First-principles data

Task: estimate the SCAN+rVV10 result for ScGaAlN₃ [No. 44] (-1.5% [010] uniaxial strain).
Answer: volume 9.6 Å³ per atom